According to ωB97M-V/SMD//B3LYP-D4, the second intermediate in the aqueous cleavage of the Si-Si bond of SiHF2-SiH3 (a cluster model of silicon) by NH2O⁻ (3 further explicit waters, etchant at 1 mol/L, associative path; at this point: adduct) has a Wiberg bond index of the Si–Si bond to the leaving group of 0.82, a charge of the central Si in Knizia's intrinsic atomic orbital scheme of 1.32 e and an IAO partial charge of the leaving silicon atom of 0.22 e. At the ωB97M-V/SMD//B3LYP-D4 level, the second transition state in the aqueous cleavage of the Si-Si bond of SiF3-SiH2F (a cluster model of silicon) by HF2⁻ (3 further explicit waters, etchant at 1 mol/L, associative path; at this point: Si-F forms, Si-O breaks and 3 H transfers) shows a Wiberg bond index of the Si–Si bond to the leaving group of 0.89, a charge of the central Si in Knizia's intrinsic atomic orbital scheme of 1.63 e and an IAO partial charge of the leaving silicon atom of 0.84 e. According to ωB97M-V/SMD//B3LYP-D4, the third transition state in the aqueous oxidation of the Si-Si bond of Si(SiH3)F2-SiH3 (a cluster model of silicon) by HO2⁻ (1 further explicit water, etchant at 1 mol/L, multistep oxidation; at this point: Si-O forms and Si-O breaks) has a Wiberg bond index of the Si–Si bond to the leaving group of 0.88, a charge of the central Si in Knizia's intrinsic atomic orbital scheme of 1.12 e, an IAO partial charge of the leaving silicon atom of 0.47 e and a Wiberg bond index of the forming Si–O bond of 0.10. According to ωB97M-V/SMD//B3LYP-D4, the first transition state in the aqueous oxidation of the Si-Si bond of Si(OH)3-SiH2BH3⁻ (a cluster model of boron-doped silicon) by peracetic acid (3 further explicit waters, etchant at 1 mol/L, multistep oxidation; at this point: Si-O forms) has a Wiberg bond index of the Si–Si bond to the leaving group of 0.90, a charge of the central Si in Knizia's intrinsic atomic orbital scheme of 1.46 e, an IAO partial charge of the leaving silicon atom of 0.26 e and a Wiberg bond index of the forming Si–O bond of 0.23.